First-principles data

4H-SiC (space group P6_3mc), Be on the C site (Be_C), 4H polytype, charge +2, on the C site with 4 Si at 1.89 Å by DFT (r2SCAN) (remark: such values missed their lab check; the frozen core may make Si's shifts 10 to 20% too large) -> initial-state Si 2p core-level shift (CLS, binding-energy scale) from the perfect lattice for one atom in the shell 1.9 Å from the defect center, ranked 3rd of the shell's 3 site classes by decreasing value 1.07 eV, initial-state Si 2p core-level binding energy shift relative to the pristine crystal for an atom 1.9 Å from the defect center (2nd highest value among 3 inequivalent site types at that distance) 1.21 eV, initial-state Si 2p BE shift vs. pristine bulk (one atom at 1.9 Å from the defect center, highest-valued of 3 distinct environments there) 1.32 eV, initial-state Si 2p core-level binding energy shift relative to the pristine crystal for an atom 2.8 Å from the defect center 0.64 eV, Si 2p binding-energy shift from the defect-free crystal in the initial-state approximation (average of 2 atoms 2.9 Å from the defect center) 1.12 eV, initial-state Si 2p core-level binding energy shift relative to the pristine crystal for an atom 3.0 Å from the defect center 1.18 eV